Cd2SnS3 (P-3m1) by DFT-r2SCAN → calculated minimum direct band gap 1.220 eV
monoclinic Fe₂TeSeS₂ (Pm, #6), +1% biaxial strain in the (100) plane by DFT-HSE06 (remark: doubtful) → calculated minimum direct band gap 0.600 eV
K2NiF4-type Ca₂GeO₄, +0.75% biaxial strain in the (001) plane by DFT-HSE06 → calculated minimum direct band gap 5.550 eV, reciprocal of the direction-averaged inverse hole effective mass 1.245 m0, E(ε) − E(0) 0.893 meV/atom, mean biaxial stress (tension positive) 1.859 GPa
PF3 (P63), at 4 GPa by rev-vdW-DF2 → calculated minimum direct band gap 5.817 eV
Cu2SnTe3 (Imm2), +1.5% biaxial strain in the (010) plane, other dimensions held by DFT-HSE06 (remark: doubtful) → calculated minimum direct band gap 0.244 eV
Bi2Sb4SeTe8 (Cm), +1.2% biaxial strain in the (001) plane by TPSSh → calculated minimum direct band gap 0.536 eV
monoclinic ordered Zr₀.₂₅Ti₀.₇₅Se₃ (Cm, #8), -0.5% uniaxial strain along [100] by HSE06+D3 → calculated minimum direct band gap 0.916 eV, E(ε) − E(0) 0.248 meV/atom, uniaxial normal stress (compression negative) -0.491 GPa
LiAg2TaSe4 (I-4), -4.5% uniaxial strain along [100], other dimensions held by DFT-HSE06 → calculated minimum direct band gap 2.495 eV, E(ε) − E(0) 8.439 meV/atom, uniaxial normal stress (compression negative) -2.371 GPa
monoclinic C₁₀H₁₀O₂S₂ (C2/c, #15), +1.5% biaxial strain in the (010) plane by rVV10 → calculated minimum direct band gap 3.410 eV
hexagonal YLiO₂ (P6₃/mmc, #194) by RS-DDH → calculated minimum direct band gap 5.894 eV, median of the optical transition energies 11.52 eV
trigonal SnGe₄Si₇ (P3m1, #156), +1.5% biaxial strain in the (0001) plane by GFN1-xTB (tight binding) → calculated minimum direct band gap 0.226 eV
trigonal BaZnO₂ (P3₁21, #152), -0.8% biaxial strain in the (10-10) plane by DFT-HSE06 → calculated minimum direct band gap 4.008 eV, E(ε) − E(0) 1.030 meV/atom, mean biaxial stress (tension positive) -1.008 GPa